Computed values

At the DFT (r2SCAN) level, CaMgAu₂Al₂ [P3̄m1] shows a real part of the dielectric function at 633 nm of -9.7 and an imaginary part of the dielectric constant at a wavelength of 633 nm of 15.